Q: What does r2SCAN+rVV10 give for C<sub>2</sub>H<sub>4</sub>BrN<sub>3</sub> in P2<sub>1</sub>/c, No. 14?
A: The E<sub>hull</sub> is 216 meV/atom, the energy of cohesion is 4.22 eV/atom and the calculated density is 2.15 g/cm³.

Q: What does r2SCAN+rVV10 give for Sc4Bi3 in I-43d?
A: The DOS(E<sub>F</sub>) is 0.33 per eV per atom.

Task: estimate the r²SCAN result for SrCaAl in C2/m.
Answer: bulk elastic modulus 23 GPa

Q: What does r²SCAN give for Y<sub>4</sub>PdGe<sub>8</sub> in Pmm2, No. 25?
A: The interband contribution to ε<sub>2</sub> at 3 eV is 13 and the interband contribution to ε<sub>2</sub> at 5 eV is 9.6.

Q: What does HSE06 give for LiRhI<sub>4</sub> in C2/m, No. 12?
A: The calculated direct band gap is 1.82 eV, the calculated band gap in the presence of spin-orbit coupling is 1.24 eV and the calculated SOC-corrected minimum direct gap is 1.67 eV.

Q: What does r²SCAN give for Pb<sub>2</sub>IrF<sub>8</sub> in C2/m, No. 12?
A: The number of electrons in occupied 6s states per Pb atom is 1.9, the VBM-referenced center of mass of the occupied Pb 6s partial DOS is -5.61 eV, the number of electrons in occupied 6p states per Pb atom is 0.6, the VBM-referenced center of mass of the occupied Pb 6p partial DOS is -4.70 eV, the number of electrons in occupied 5d states per Ir atom is 6.4 and the VBM-referenced center of mass of the occupied Ir 5d partial DOS is -3.32 eV.

Q: What does r²SCAN give for MoRhPdPt in P4mm, No. 99?
A: The ρλ product along the least favorable axis is 13.2 ×10⁻¹⁶ Ω m².

Task: estimate the r2SCAN+rVV10 result for C<sub>20</sub>H<sub>22</sub>CdN<sub>8</sub>O<sub>6</sub> in P-1, No. 2.
Answer: V<sub>zz</sub> at the Cd nucleus -7.33 ×10²¹ V/m² and η<sub>Q</sub>(Cd) 0.24

Task: estimate the r²SCAN result for NiMnVS<sub>4</sub> in Imma, No. 74.
Answer: mean net atomic charge of Ni from Bader analysis 0.67 e, mean net atomic charge of Mn from Bader analysis 1.31 e, mean net atomic charge of V from Bader analysis 1.53 e and mean net atomic charge of S from Bader analysis -0.88 e

Q: What does r²SCAN give for Ti6IrGa5 in Immm?
A: The K is 135 GPa.

Q: What does r²SCAN give for ZrNi<sub>4</sub>Al<sub>2</sub> in P2<sub>1</sub>/m, No. 11?
A: The average atomic basin volume of zirconium from Bader analysis is 13.0 Å3, the average atomic basin volume of nickel from Bader analysis is 16.3 Å3 and the average atomic basin volume of aluminum from Bader analysis is 6.9 Å3.

Task: estimate the r²SCAN result for Nb4VIr5 in P4/mmm.
Answer: DOS(E<sub>F</sub>) 0.72 per eV per atom

Q: What does r²SCAN give for VCr<sub>3</sub> in Fm-3m, No. 225?
A: The number of electrons in occupied 3d states per V atom is 3.9, the V 3d-band center vs. E<sub>F</sub> (occupied states) is -1.35 eV, the number of electrons in occupied 3d states per Cr atom is 5.1 and the Cr 3d-band center vs. E<sub>F</sub> (occupied states) is -1.79 eV.

Q: What does r²SCAN give for Ni<sub>5</sub>Al<sub>2</sub>Ge in I4/mmm, No. 139?
A: The shear modulus is 71.6 GPa, the elastic modulus (E) is 191 GPa, the Poisson coefficient is 0.33, the calculated density is 7.63 g/cm³, the K is 190 GPa and the universal anisotropy is 2.9.

Q: What does r²SCAN give for NiIr<sub>5</sub>S<sub>8</sub> in F-43m, No. 216?
A: The V<sub>zz</sub> at the Ni nucleus is 0.00 ×10²¹ V/m².

Q: What does r²SCAN give for LaNiSi<sub>2</sub> in Cmmm, No. 65?
A: The closest Ni–Si contact distance is 2.33 Å and the closest La–Si contact distance is 3.13 Å.

Q: What does r2SCAN+U+rVV10 give for CsRbCoBr<sub>4</sub> in P2<sub>1</sub>/m, No. 11?
A: The total magnetic moment per atom is 0.00 μB/atom.

Task: estimate the r²SCAN result for V<sub>2</sub>MoFe in Fm-3m, No. 225.
Answer: magnetic polarization J 0.11 T and spin polarization of the density of states at the Fermi level 15 %

Task: estimate the HSE06 result for cesium magnesium tribromide in P6<sub>3</sub>/mmc, No. 194.
Answer: calculated energy band gap 5.47 eV

Q: What does r2SCAN+rVV10 give for Sr<sub>3</sub>Ca<sub>2</sub>P<sub>3</sub> in P6<sub>3</sub>/mcm, No. 193?
A: The bulk elastic modulus is 46 GPa.

Q: What does r²SCAN give for Ni<sub>2</sub>RhPd in Pmmm, No. 47?
A: The minimum Ni–Ni interatomic distance is 2.56 Å, the closest Ni–Rh contact distance is 2.57 Å and the closest Ni–Pd contact distance is 2.63 Å.

Q: What does r2SCAN+rVV10 give for RaPoI in Immm, No. 71?
A: The m<sub>h</sub>* along a is 0.63 m₀ and the m*<sub>h</sub>,b is 1.1 m₀.

Task: estimate the r²SCAN result for K<sub>3</sub>GdV<sub>2</sub>O<sub>8</sub> in P2<sub>1</sub>/m, No. 11.
Answer: average atomic basin volume of potassium from Bader analysis 18.9 Å3, average atomic basin volume of gadolinium from Bader analysis 14.6 Å3, average atomic basin volume of vanadium from Bader analysis 7.3 Å3 and average atomic basin volume of oxygen from Bader analysis 16.4 Å3

Q: What does r2SCAN+U give for CuSc<sub>2</sub>(P<sub>2</sub>O<sub>7</sub>)<sub>2</sub> in P2<sub>1</sub>/c, No. 14?
A: The magnetic polarization J is 0.040 T.